Task: estimate the r2SCAN result for an O atom (bonded to 2 In and 2 Zn; 2.97 Å from the defect) at an O vacancy holding one H (charge +1; as H on metal; the missing O was bonded to 3 In and 1 Zn; nearest metals In at 2.0 Å, In at 2.2 Å, Zn at 2.3 Å, In at 2.4 Å and Zn at 3.2 Å) in amorphous InGaZnO_x (In/Ga/Zn molar ratio 4/1/1) (remark: such values missed their lab check; a learned potential made the glass).
Answer: C_Q(¹⁷O) 1.94 MHz and asymmetry parameter η of the electric field gradient tensor 0.84

Q: What does r²SCAN+rVV10 give for Hf(NMe2)4 adsorbed on a free sheet of graphene (0.77 intact molecules per nm²)?
A: The energy cost of deforming the surface to its adsorbed geometry is 0.00 eV, the adsorbate deformation energy is 0.08 eV, the adsorbate-surface interaction energy E_int at the adsorbed geometry is -0.75 eV and the non-local van der Waals contribution to the adsorption energy is -0.53 eV.